Calculations on Ti2CoP [Amm2] with SevenNet-0 (machine-learned potential) yield a K_0 of 177 GPa.

Calculations on hexagonal intermetallic NbAu3 [P63/mmc] with r²SCAN yield a calculated VBM–CBM gap of 0.00 eV.